compound; system; functional; remark; result
Si(100)-(2×1), with one F on each dimer atom; "etch step (*Si)SiF3 + H2O(g) → *SiH + SiF3(OH)(g) (H2O breaking the last Si-Si back bond; once the site has reacted with 2 F2), 1.18 nm² cell"; r²SCAN+rVV10; may include the relief of strain in an etched pit; zero-point correction to the reaction energy (from the separated reactants to the separated products) -0.02 eV
Si0.5Ge0.5(100) (2×1) reconstruction with one H on each atom of the dimers; etch step F2(g) → 2 F (together on its neighbour Si), with the surface's Ge-Si and Si-H parted (the first reaction of F2 near the Ge-Si dimer bond of (*Si)2(*SiH)GeH), Ge site with initial d(Ge–H) = 1.54 Å and d(Ge–Si) = 2.40, 2.41, 2.44 Å, 1.22 nm² supercell; r²SCAN+rVV10; "one random arrangement of the alloy; other bonds change too"; zero-point correction to the reaction energy (from the separated reactants to the product) 0.06 eV
amorphous SiO2 with 4.1 OH per nm²; "reaction O-H* + (O)2Si(OEt)2* → (O)3Si(OEt)* + EtOH (later ligand exchange; following O-H* + Si(OEt)4 → O-Si(OEt)3* + EtOH and then O-H* + O-Si(OEt)3* → (O)2Si(OEt)2* + EtOH; the grafted Si is bonded to two O of the surface), 1.45 nm² cell"; r²SCAN+rVV10; "may be largely strain; one patch of a glass that a learned potential made"; zero-point correction to the reaction energy (to the separated products) -0.08 eV
hydroxylated monoclinic HfO2(-111) with terminal OH, bridging OH and H2O densities of 2.3, 2.3 and 2.3 nm⁻², respectively; etch step HCl(g) → Cl (on 1 Hf) + H (on 1 O) (HCl splitting its H-Cl bond, starting over Hf and O), in-plane supercell area: 1.31 nm2; r²SCAN+rVV10; -; zero-point correction to the reaction energy (from the separated reactants to the product) 0.12 eV
Al2O3 with an amorphous structure; reaction Al-O + HF → Al-F + H-O of one molecule with one Al-O bond, at a typical 1.79 Å bond making Al–O–Al angles of 125° and 134°, target Al bonded to 4 O, leaving O to 3 Al; r²SCAN+rVV10; "a learned potential made the glass; other bonds change too; the molecule falls apart with no barrier; the attacked bond doesn't fully break"; zero-point correction to the reaction energy (from the free gas and the empty glass) 0.13 eV
4H-SiC(000-1) with single-bilayer steps and hydrogen passivation everywhere but the reaction site; "reaction SiF4(g) → SiF3* + F* (dissociative adsorption; SiF3 goes to the C atom and F to the Si atom) at an atom of a step's edge and a top atom bonded to it (bare Si and bare C), 2.62 nm² simulation cell"; r²SCAN+rVV10; -; zero-point correction to the reaction energy (from the separated reactants to the product) 0.05 eV
clean AlN(10-10); "reaction In(CH3)3(g) → In(CH3)2* + CH3* (dissociative adsorption; In(CH3)2 goes to the N atom and CH3 to the Al atom) at two bonded surface atoms (bare Al and bare N), 1.23 nm² cell"; r²SCAN+rVV10; -; zero-point correction to the reaction energy (from the separated reactants to the product) 0.05 eV
Mo(110) with 0.9 F/nm² on the terrace; etch step *MoF + *F → MoF2(g) (the Mo is an adatom, and takes F from the terrace), in-plane supercell area: 1.12 nm2; r²SCAN+rVV10; the open-shell product is less sure; zero-point correction to the reaction energy (to the separated products) -0.04 eV
phosphosilicate glass (PSG) with P:Si = 1:8 (Si32P4O74 model); reaction P-O + NH3 → P-NH2 + H-O of one molecule with one P-O bond, single site chosen for a low-energy product: bond length 1.58 Å, P under attack bound to 4 O, departing O bound to 1 P and 1 Si with a bond angle of 147°; r²SCAN+rVV10; the glass is a bond-switching model; zero-point correction to the reaction energy (from the free gas and the empty glass) 0.11 eV
Cu(100) with 1.0 Br/nm² on the terrace; etch step *CuBr + *Br → CuBr2(g) (the Cu is an adatom, and takes Br from the terrace), in-plane supercell area: 1.01 nm2; r²SCAN+rVV10; the open-shell product is less sure; zero-point correction to the reaction energy (to the separated products) -0.01 eV
H-precovered GaN(0001); "reaction In(CH3)3(g) + H* → In(CH3)2* + CH4(g) (exchange with a surface group; the molecule's C atom bonds to the surface group's H atom, and the rest of the molecule stays on the surface) at a surface Ga atom, H on 3 of every 4 surface atoms, 1.05 nm² slab cell"; r²SCAN+rVV10; "other bonds change too; the product isn't quite the equation's"; zero-point correction to the reaction energy (from the separated reactants to the separated products) 0.09 eV
Ti(0001) with 0.8 F per nm² on its terrace; etch step *TiF2 + *F → TiF3(g) (the Ti is an adatom, and takes F from the terrace), 1.19 nm² cell; r²SCAN+rVV10; "r2SCAN+rVV10's magnetism here may be an artefact; the open-shell product is less sure"; zero-point correction to the reaction energy (to the separated products) -0.05 eV